monoclinic La2IBr5 (Cm, No. 8) by rVV10 -> hole conductivity effective mass (directional harmonic mean) 0.801 m0, G_VRH 12.17 GPa, E_VRH 31.34 GPa, maximum zone-centre phonon frequency ω_max of the modelled cell 157.4 1/cm, E_mix (ref. LaI3 and LaBr3, both Cmcm) 8.609 meV/atom, VRH Poisson's ratio 0.287
tetragonal Li2NaKSe2 (P4mm, No. 99) by WC (remark: doubtful) -> hole conductivity effective mass (directional harmonic mean) 0.682 m0